DFT results

Co2N (space group Pbcn), V_Co⁰, periodic cell with 24 atoms | GGA-PBEsol | density of states within about 0.4 eV of the Fermi level 0.935 states/eV per atom